formula, space group, system, method, remark, result, lab value
Al3CuNi, P-3m1, "Au replacing Cu (Au(Cu)), 1/6 substitution", r2SCAN, -, density of states within about 0.4 eV of the Fermi level 0.192 states/eV per atom, -
LuOs3B2, P6/mmm, -, PBE, -, density of states within about 0.4 eV of the Fermi level 0.575 states/eV per atom, -
ordered Be5Hf0.5Zr0.5, P6/mmm, "neutral missing Be atom (V(Be)) (site 3 of 3), supercell of 36 atoms", r2SCAN, -, density of states within about 0.4 eV of the Fermi level 0.273 states/eV per atom, -
O5RuW, Pmma, "Ta replacing W (Ta(W)), 1/4 substitution", PBE, -, density of states within about 0.4 eV of the Fermi level 0.217 states/eV per atom, -
Cu6GaSn, P-6m2, -, r2SCAN, -, density of states within about 0.4 eV of the Fermi level 0.294 states/eV per atom, -
Ge, -, -, PBE, -, density of states within about 0.4 eV of the Fermi level 0.033 states/eV per atom; shear modulus (Hill average) 44.00 GPa; Young's modulus (Hill average) 105.8 GPa; elastic constant C11 103.3 GPa; elastic constant C12 37.02 GPa; elastic constant C44 53.19 GPa, "shear modulus = 54.8 GPa, Young's modulus = 130 GPa, C11 = 124 GPa (diamond, 298 K, ultrasound), C12 = 48 GPa (single crystal, 300 K), C44 = 68.3 GPa (diamond, 298 K, ultrasound)"
half-Heusler CuMgSb, F-43m, "Zn replacing Cu (Zn(Cu)), 1/8 substitution", revPBE, -, density of states within about 0.4 eV of the Fermi level 0.160 states/eV per atom, -
ordered Ta0.8Nb0.2N, Amm2, "O replacing N (O(N)) (site 4 of 5), dopant: O, 20%", PBEsol, -, density of states within about 0.4 eV of the Fermi level 0.265 states/eV per atom, -
N2TaW, Pmm2, "Cl replacing N (Cl(N)) (next to 4 Ta and 2 W), 1/16 substitution", PBEsol, -, density of states within about 0.4 eV of the Fermi level 0.398 states/eV per atom, -
CNZr2, P4/mmm, "Hf replacing Zr (Hf(Zr)) (next to 6 C), dopant: Hf, 4.17%", PBE, -, density of states within about 0.4 eV of the Fermi level 0.262 states/eV per atom, -
IrPdSi4Ti2, Pm, "neutral missing Ti atom (V(Ti)) (site 2 of 2), supercell of 32 atoms", PBEsol, -, density of states within about 0.4 eV of the Fermi level 0.477 states/eV per atom, -
ordered InP0.5Sb0.5, P3m1, -, PBEsol, doubtful, density of states within about 0.4 eV of the Fermi level 0.072 states/eV per atom, -
LaAl6, P4/nbm, "Zr substituting for La, 1 in 4", PBEsol, -, density of states within about 0.4 eV of the Fermi level 0.322 states/eV per atom, -
B2 FeTi, -, "neutral missing Fe atom (V(Fe)), supercell of 32 atoms", r2SCAN, -, density of states within about 0.4 eV of the Fermi level 0.297 states/eV per atom, -
NZr, P63/mmc, "neutral H interstitial defect (H(i)), supercell of 36 atoms", optB88-vdW, -, density of states within about 0.4 eV of the Fermi level 0.262 states/eV per atom, -
Si2CGe, P-4m2, "P substituting for C, 1 in 8", r2SCAN, -, density of states within about 0.4 eV of the Fermi level 0.087 states/eV per atom, -
Mg7Ti, P-6m2, -, PBE, -, density of states within about 0.4 eV of the Fermi level 0.700 states/eV per atom; spin polarisation near the Fermi level 11.78 %; largest spin moment on one atom 1.082 μB, -
Sr3Ca3Hg4, Amm2, "Al substituting for Hg (site 3 of 3), 25% Al", PBEsol, -, density of states within about 0.4 eV of the Fermi level 0.916 states/eV per atom, -
β-AlCo, -, "neutral missing Co atom (V(Co)), supercell of 32 atoms", PBEsol, -, density of states within about 0.4 eV of the Fermi level 0.445 states/eV per atom, -
GeSiSn, P3m1, -, r2SCAN, -, density of states within about 0.4 eV of the Fermi level 0.047 states/eV per atom, -
Ca3La3Pb2, R-3m, "neutral missing La atom (V(La)), supercell of 32 atoms", PBE+D3, -, density of states within about 0.4 eV of the Fermi level 0.841 states/eV per atom, -
AlRu2Ti, P4/mmm, -, optB88-vdW, "doubtful: the average over energy may be far from the value at the Fermi level itself, and can even change the other way", density of states within about 0.4 eV of the Fermi level 0.534 states/eV per atom, -
3R-NbS2, R3m, "Cl substituting for S (site 1 of 2), 7.14% Cl", PBE, doubtful, density of states within about 0.4 eV of the Fermi level 0.627 states/eV per atom, -
moncheite (PtTe2), -, "neutral interstitial Te (Te(i)), supercell of 27 atoms", LDA, -, density of states within about 0.4 eV of the Fermi level 0.461 states/eV per atom, -
Ge3Si2Sn, P3m1, "neutral missing Si atom (V(Si)) (site 2 of 2), supercell of 24 atoms", r2SCAN, -, density of states within about 0.4 eV of the Fermi level 0.177 states/eV per atom, -
TiNb2CN2, P-3m1, "Pb substituting for Ti, 1 in 4", PBE, -, density of states within about 0.4 eV of the Fermi level 0.406 states/eV per atom, -
CHfN2Ti2, P3m1, "Nb replacing Ti (Nb(Ti)) (next to 6 N), 25% Nb-doped, under +1% (0001) epitaxial strain", r2SCAN, -, density of states within about 0.4 eV of the Fermi level 0.338 states/eV per atom, -
Cu3O12Sn4, Im-3, -, PBEsol, -, density of states within about 0.4 eV of the Fermi level 0.322 states/eV per atom; spin polarisation near the Fermi level 33.29 %; largest spin moment on one atom 0.175 μB, -
AsP3, R-3m, -, PBE+D3(BJ), -, density of states within about 0.4 eV of the Fermi level 0.170 states/eV per atom; energy of mixing from As and P in the R-3m structure 45.11 meV/atom, -
ordered HfTa0.5Nb0.5C2, C2/m, "neutral missing C atom (V(C)) (site 4 of 4), supercell of 32 atoms", r2SCAN, -, density of states within about 0.4 eV of the Fermi level 0.276 states/eV per atom, -
C2HfNb, P4/mmm, -, PBEsol, -, density of states within about 0.4 eV of the Fermi level 0.279 states/eV per atom, -
As2In3N, P3m1, "S replacing As (S(As)) (site 2 of 2), dopant: S, 25%", LDA, -, density of states within about 0.4 eV of the Fermi level 0.216 states/eV per atom, -